Simulation summary

orthorhombic Cm2S3 (Pnma, No. 62) was studied in r2SCAN shifted to the HSE06 gap, where its theoretical onset above band gap equals 0.31 eV, its onset of direct absorption at 10 per μm equals 2.83 eV, its direct absorption at 589 nm equals 4.7 per μm and its efficiency of an ideal solar cell 0.5 μm thick by direct absorption equals 24.8 %. Within r2SCAN+U shifted to the HSE06 gap, PbGa2UBr8 (P2/m) is found to have a theoretical onset above band gap of 0.14 eV, an onset of direct absorption at 10 per μm of 4.26 eV, a direct absorption at 589 nm of 0.00 per μm and an efficiency of an ideal solar cell 0.5 μm thick by direct absorption of 17.0 %. Within r2SCAN+U shifted to the HSE06 gap, triclinic Sr2Co2O5 (P1, No. 1) is found to have a theoretical onset above band gap of 0.43 eV, an onset of direct absorption at 10 per μm of 2.30 eV, a direct absorption at 589 nm of 0.87 per μm and an efficiency of an ideal solar cell 0.5 μm thick by direct absorption of 15.5 %. ZnGa2Te4 (P-42m) was studied in r2SCAN shifted to the HSE06 gap + spin-orbit coupling, where its theoretical onset above band gap equals 0.22 eV, its onset of direct absorption at 10 per μm equals 2.31 eV, its direct absorption at 589 nm equals 5.7 per μm and its efficiency of an ideal solar cell 0.5 μm thick by direct absorption equals 26.3 %. Fe2PdI8 (C2/m) was studied in r2SCAN+U+rVV10 shifted to the HSE06 gap, where its theoretical onset above band gap equals 0.07 eV, its onset of direct absorption at 10 per μm equals 2.18 eV, its direct absorption at 589 nm equals 5.8 per μm and its efficiency of an ideal solar cell 0.5 μm thick by direct absorption equals 24.3 %. monoclinic ordered Cs0.5Na0.5InI2 (P2/m, No. 10) was studied in r2SCAN+rVV10 shifted to the HSE06 gap, where its theoretical onset above band gap equals 0.38 eV, its onset of direct absorption at 10 per μm equals 3.94 eV, its direct absorption at 589 nm equals 0.00 per μm and its efficiency of an ideal solar cell 0.5 μm thick by direct absorption equals 5.9 %. orthorhombic K2LiVSe4 (Fddd, No. 70) was studied in r2SCAN+rVV10 shifted to the HSE06 gap, where its theoretical onset above band gap equals 0.10 eV, its onset of direct absorption at 10 per μm equals 2.64 eV, its direct absorption at 589 nm equals 0.65 per μm and its efficiency of an ideal solar cell 0.5 μm thick by direct absorption equals 19.8 %. monoclinic Na2MnHfTe4 (P2/m, No. 10) was studied in r2SCAN+rVV10 shifted to the HSE06 gap, where its theoretical onset above band gap equals 0.05 eV, its onset of direct absorption at 10 per μm equals 1.71 eV, its direct absorption at 589 nm equals 19 per μm and its efficiency of an ideal solar cell 0.5 μm thick by direct absorption equals 20.9 %.